Interstitial Fe in α-Al2O3 [R-3c] (charge +3, spin 1/2, about Ci symmetry, nucleus: Al with 6 O at 1.80 to 1.97 Å and 1 Fe at 2.27 Å, 2.27 Å from the atom with the most spin, mean of 2 alike) was studied in DD-PBE0 on HSE06 geometries, where its e²qQ/h of ²⁷Al equals -1.47 MHz and its spin-up minus spin-down electron count in the atom's Voronoi cell equals -0.001 electrons.
Within r²SCAN, TaN [P-6m2] (WC-type structure, under a constant hydrostatic pressure of 4 GPa, in tension along [0001], other stresses relaxed, stress and strain counted from the hydrostatic state) (remark: past the first instability in r2SCAN) is found to have a tensile stress (true) at 32.5% extension of 126.4 GPa, a tensile stress (true) at 35% extension of 125.0 GPa and a tensile stress (true) at 37.5% extension of 121.9 GPa.
Ru diffusion via vacancies in cubic copper [Fm3̄m] (on the Cu sublattice, in a pair with one Cu vacancy) was studied in r²SCAN (remark: not checked against measurements), where its E_m (3D) equals 1.22 eV, its E_saddle,max (solute hops) − E_min (solute–vacancy pair) equals 1.22 eV and its binding energy of the solute–vacancy pair (positive values mean binding) equals 0.01 eV.
Within r²SCAN ΔSCF, a Zn atom (neighbours O at 1.96, 2.00 and 2.06 Å; H at 1.59 Å; nearest metal In at 3.05 Å; 1.59 Å from the defect) at an O vacancy holding two H (charge 0; as two H on metals; the missing O was bonded to 2 In and 2 Zn; nearest metals Zn at 1.8 Å, Zn at 2.0 Å, In at 2.2 Å, Ga at 3.4 Å and Ga at 3.5 Å) in a-InGaZnO₄ (cooling rate 270 K/ps) (remark: not checked against measurements; a learned potential made the glass; includes a lasting rearrangement of the glass) is found to have a Zn 2p binding energy relative to the average for zinc in the defect-free film of 0.09 eV.
A surface Si atom (bonded to O and 2 C, and to O of the adsorbate; 1.3 Å below the adsorbate-free surface's top heavy atom) beside reacted MeCHO (turned into C3H7O (with CH3 from the slab, on Si)) on α-cristobalite SiO₂ (101) with a trimethylsiloxy grafting density of 2.4 nm⁻² and a surface OH density of 2.4 nm⁻² (adsorbate coverage of 0.61 per nm²) was studied in r²SCAN on r²SCAN+rVV10 geometries (remark: one of several forms of this termination; other products may be lower), where its Bader charge on Si in the ground state equals 3.01 e and its Q_Bader of Si (final state, incl. core-hole charge) equals 2.60 e.
the gas-phase dissociative ionization e⁻ + GaH2(OSiMe3) → GaH2 + OSiMe3⁺ (rearranged) + 2 e⁻ was studied in CCSD(T)//ωB97X-D3(BJ) (remark: not checked against measurements), where its thermochemical onset at 0 K equals 10.92 eV.
the complexation equilibrium [Y(HO₂)₂(H₂O)₅]⁺ + HO₂⁻ ⇄ [Y(HO₂)₃(H₂O)₃] + 2 H₂O in water (ligand, in any protonation state: peroxide) was studied in ωB97M-V/SMD//B3LYP-D4 with 12 explicit outer waters plus a DLPNO-CCSD(T) correction found without them (remark: the same calculation in ωB97M-V/SMD missed its lab check; the method's mean absolute error on like measurements is 2.3 log units), where its base-10 logarithm of the binding constant K at 25 °C equals 6.8.
Within HSE06 (relaxed in HSE06), hydrogen interstitial defect in a-In-Ga-O, In/Ga = 1/1 (sample #3 (180 atoms), Fermi level at the CBM, relative to ½H₂) (remark: a learned potential made the glass; not checked against measurements; includes a lasting rearrangement of the glass) is found to have a most-stable-site formation energy (charge -1, OH plus two adjacent trapped electrons) of 0.20 eV.
SiGe (F-43m) at 6.25% P occupancy of the Ge site (1.5×10²¹ P atoms per cm³) (periodically doped ordered alloy, neutral impurities, r2SCAN cell parameters from before doping, excluding SOC) was studied in LAK on r²SCAN geometries (remark: not checked against measurements), where its impurity potential seen by electrons 0.07 eV from E_C at a crystal momentum transfer of 1.13 Å⁻¹ (rms matrix element × V_cell) equals 15 eV Å³.
Within LAK ΔSCF on r²SCAN geometries, amorphous In-Ga-Zn oxide (In:Ga:Zn = 1:4:1) (defect-free, quenched sample 2) (remark: such values missed their lab check; a learned potential made the glass) is found to have a change in mean BE(O 1s) − mean BE(In 3d) vs. crystalline In₂O₃ of 0.31 eV, a shift in the mean binding-energy separation (O 1s minus Ga 2p) with respect to crystalline β-Ga₂O₃ of -0.13 eV and a change in mean BE(O 1s) − mean BE(Zn 2p) vs. crystalline ZnO of -0.09 eV.
the reaction Mo((CH3)3CN)Cl* → MoCl* + (CH3)3CN* on Mo(110) was studied in harmonic transition-state theory on optB88-vdW//rev-vdW-DF2 (remark: the same calculation in rev-vdW-DF2 missed its lab check on barriers; the saddle is mainly another motion than the bond's breaking), where its base-10 logarithm of the forward reaction rate constant in s⁻¹ at 200 °C equals 6.0, its base-10 logarithm of the forward reaction rate constant in s⁻¹ at 300 °C equals 7.1, its base-10 logarithm of the forward reaction rate constant in s⁻¹ at 400 °C equals 7.9 and its common logarithm of the rate constant of the back reaction in s⁻¹ per site, at 300 °C and unit coverages equals 5.7.
a bilayer of MoSSe (Se-Mo-S from the bottom) on WSe2 sliding from AbA BcB to AbA CaC stacking (sites lettered from the bottom, anions in capitals, strained to a common lattice) was studied in LDA (remark: not checked against measurements; the LDA lacks long-range dispersion), where its interlayer binding energy (in AbA BcB stacking) equals 12.51 meV/Å².
Within r²SCAN+rVV10, the reaction Si-N + NH3 → Si-NH2 + H-N of one molecule with one Si-N bond in amorphous Hf2Si2O5N2 (at one 1.72 Å bond picked as typical, with the attacked Si bonded to 2 O and 2 N, and the leaving N to 3 Si at angles of 109° and 128° to the bond, in the product) (remark: a learned potential made the glass; other bonds change too; the attacked bond doesn't fully break) is found to have a distance between the attacked Si and the leaving N of 1.86 Å, a distance between the attacked Si and the N of the molecule of 1.83 Å, an internuclear distance r from the transferred H to the N of the attacking molecule of 2.34 Å and a distance of the transferred hydrogen atom from the leaving nitrogen atom of 1.04 Å.
Within PBE0-D3(BJ)//ωB97X-D3(BJ), dissociative electron attachment to gas-phase GeCl₃(NH₂) producing GeCl₃⁻ and NH₂ (remark: not checked against measurements) is found to have a thermochemical onset at 0 K of -0.32 eV.
Within r²SCAN, a Ga atom (bonded to 4 O at 1.78 to 1.90 Å) in amorphous Ga-Zn oxide (Ga:Zn = 1:1) (defect-free, quenched sample 1) (remark: such values missed their lab check; a learned potential made the glass) is found to have a ⁷¹Ga quadrupolar coupling constant C_Q of -22.6 MHz and a η_Q of 0.43.
Within RPBE//r²SCAN+rVV10, the reaction SiH3(NiPr2) → SiH3* + NiPr2* (dissociative adsorption) on bare β-Si3N4(0001) (1.50 nm² cell) (remark: not checked against measurements) is found to have a reaction energy (from the separated reactants to the product, at the best site found) of -1.49 eV.
Within transition-state theory on RPBE//r²SCAN+rVV10, the reaction Ge2H6(g) → GeH3* + GeH3* (dissociative adsorption) at the two atoms of one dimer (bare Si and bare Si) on hydrogen-covered Si(001)-(2×1) surface, apart from the reaction site, with one antimony atom directly underneath that site (2.36 nm² supercell) (remark: r2SCAN+rVV10 missed its lab check on barriers) is found to have a log10 of the number of barrier crossings per second per free site from the gas at 1 Torr, 400 °C of -5.4, a log10 of the number of barrier crossings per second per free site from the gas at 1 Torr, 600 °C of -3.6, a log10 of the number of barrier crossings per second per free site from the gas at 1 Torr, 800 °C of -2.4 and a log10 of the number of barrier crossings per second per free site from the gas at 1 Torr, 1000 °C of -1.6.
the gas-phase dissociative ionization e⁻ + WOBr2 → WOBr + Br⁺ + 2 e⁻ was studied in r²SCAN-D4//ωB97X-D3(BJ) (remark: not checked against measurements; a ground state's spin is unsure), where its thermochemical onset at 0 K equals 15.95 eV.
Within transition-state theory on rev-vdW-DF2//r²SCAN+rVV10, tricarbonyl(1,3-cyclohexadiene)ruthenium adsorbed on a full inhibitor layer of butanal (bound by butanal → C4H7O* + ½ H2; 3.8 per nm²), less one molecule per cell, on clean (0001) surface of ruthenium (surface cell area 1.57 nm², p = 10 Pa) (remark: not checked against measurements; it binds more strongly between the inhibitors; the inhibitors move aside, over an unknown barrier; with estimated vibrations) is found to have a log₁₀ of the equilibrium fractional surface coverage of the undissociated molecule at 250 °C, reactions excluded of -11.7.
Within r²SCAN+rVV10, a shorted metal-ferroelectric-metal structure of Pca2_1 HfO₂(001) with Ti-terminated TiN(111) as top and bottom electrodes (4 cation layers, rock-salt TiN strained to match the film, abrupt interfaces, single domain, polarization referenced to cubic fluorite) (remark: not checked against measurements) is found to have a minimum in-plane principal strain applied to the electrode to match the film (positive for tension) of 0.7 % and a principal strain ε_max of the electrode constrained to the film lattice (negative if compressive) of 1.0 %.
Within r²SCAN+rVV10, Bi-doped polar orthorhombic Hf₀.₅Zr₀.₅O₂ (Pca2₁) with Bi on 12.5% of cation sites and charge-compensating vacancies on 3.12% of O sites (zero stress, single Hf₁₄Zr₁₄Bi₄O₆₂ SQS cell, homogeneous polarization switching with polar and spacer layers interchanged) is found to have an average anion displacement relative to the cations of 0.462 Å and a mean effective charge of an anion over its switching displacement of -1.92 e.
the gas-phase dissociative electron attachment e⁻ + SiF3(OEt) → SiF2(OEt) + F⁻ was studied in ωB97M-V//ωB97X-D3(BJ) (remark: not checked against measurements), where its thermochemical onset at 0 K equals 3.72 eV.
Within ωB97M-V//ωB97X-D3(BJ), gaseous Nb(NH2)4 (name: tetraamidoniobium) is found to have an E(cation, optimized) − E(cation, neutral geometry) of -0.68 eV.
the gas-phase reaction MnCp(CO)2(PEt3) → MnCp(CO)2 + PEt3 was studied in r²SCAN-D4//PBE0-D3(BJ) (remark: this method missed its lab check; a ground state's spin is unsure), where its BDE_298 equals 230.9 kJ mol⁻¹.
surface decomposition of SiHF* to SiH* + F* on the Si termination of tetragonal-phase MoSi₂(112) was studied in rev-vdW-DF2 (remark: the surface itself rearranges), where its F–Si distance in the transition state, breaking bond equals 1.75 Å, its modulus of the imaginary harmonic frequency of the transition structure on a rigid slab equals 70 cm^-1, its net QTAIM charge on the adsorbate in the transition state equals -0.28 e and its zero-point energy correction to the forward activation energy equals -0.02 eV.
HMe-amd adsorbed on Al/Ir-terminated IrAl(110) (HMe-amd: N,N'-dimethylacetamidine) was studied in rev-vdW-DF2, where its shortest N–Al bond length between adsorbate and surface equals 1.99 Å, its shortest N–Ir bond length between adsorbate and surface equals 2.21 Å, its shortest C–Ir bond length between adsorbate and surface equals 2.15 Å, its d_max(C-N) within the adsorbate equals 1.55 Å and its intra-adsorbate C–C bond length equals 1.53 Å.
wurtzite AlN with Zn on 16.7% of the cation sites and Si on 16.7% of the cation sites ((0001) film at -1% biaxial strain, one quasi-random Al32Zn8Si8N48 cell, single domain) was studied in r²SCAN+rVV10, where its piezoelectric tensor component e33 at fixed internal coordinates equals -0.60 C/m², its internal-strain term of e33 equals 1.63 C/m² and its clamped-ion elastic constant C33 equals 513 GPa.
Within LDA on r²SCAN+rVV10 geometries, the Rh/o-HfO₂/Rh stack in short circuit ((001)-oriented Pca2_1 film, (111)-oriented metal) (8 cation layers thick, fcc Rh strained to match the film, abrupt interfaces, single domain, polarization referenced to cubic fluorite) (remark: the same calculation in HSE06 missed its lab check; the electrode is strained by up to 5.8%) is found to have an n-type Schottky barrier with polarisation pointing away from the interface of 2.17 eV, a φ_Bn at the interface where P points from the film into the electrode of 2.53 eV, a hole barrier Φ_h at the interface with negative bound polarization charge of 2.17 eV and an E_F − E_V at the interface that the polarisation points towards of 1.81 eV.
Within PBEsol on rescaled r²SCAN geometries (VASP), Hf on Si's site at the stacking fault (4,1) on (0001) in SiC [P63mc] (4H polytype, Zhdanov numbers counted towards the Si face, charge 0) (remark: not checked against measurements) is found to have a segregation energy at the site closest to the fault plane (relative to the bulk cubic site, negative if bound) of 0.165 eV and a ΔE_seg (most stable site near the fault vs. bulk cubic site, < 0 if bound) of 0.009 eV.
an isolated system of one neutral yttrium atom and one neutral lutetium atom (classical trajectories on the repulsive branch of the lowest potential curve found, at the stated c.m. energy) was studied in scalar-relativistic ωB97M-V (remark: not checked against measurements), where its diffusion cross-section Q⁽¹⁾ at E = 100 eV equals 5.01 Å², its diffusion cross-section Q⁽¹⁾ at E = 300 eV equals 3.20 Å², its diffusion cross-section Q⁽¹⁾ at E = 1000 eV equals 1.82 Å² and its diffusion cross-section Q⁽¹⁾ at E = 3000 eV equals 1.01 Å².
Within rev-vdW-DF2, Sn interstitial within a freestanding 1T-SnSe₂ monolayer (remark: depends on the cell's size; a carrier spreads over the cell; the same atoms are lower as another defect; not checked against measurements) is found to have a binding energy of the free neutral atom to the sheet (positive if bound) of 2.96 eV.
Within ωB97M-V//ωB97X-D3(BJ), electron-impact ion-pair formation from gas-phase Co(SiCl₃)(CO)₂ producing Co(SiCl₃)(CO)⁻ and CO⁺ (remark: not checked against measurements; a ground state's spin is unsure) is found to have a thermochemical onset at 0 K of 12.97 eV.